Task: estimate the DD-PBE0 on HSE06 geometries result for Fe substituting for Ga paired with Ca substituting for Ga in GaN (gallium(III) nitride) (charge +1, spin 5/2, about Cs symmetry, nucleus: Ga with 4 N at 1.92 to 1.97 Å, 6.24 Å from the atom with the most spin, mean of 2 alike) (remark: the ground state is unsure).
Answer: quadrupole coupling eQVzz/h of ⁶⁹Ga 22.2 MHz and net spin on the atom (in its Voronoi cell) -0.007 electrons

Q: What does PBEsol on HSE06 geometries give for Zn substituting for Ga paired with Al substituting for Ga in beta-gallia (space group C2/m) (charge 0, spin 1/2, on the Ga site with 4 O at a mean 1.84 Å and the Ga site with 6 O at a mean 2.00 Å, about C1 symmetry, nucleus: Ga with 4 O at 1.81 to 1.91 Å, 1.91 Å from the atom with the most spin)?
A: The quadrupole coupling eQVzz/h of ⁶⁹Ga is 22.3 MHz and the net spin on the atom (in its Voronoi cell) is -0.004 electrons.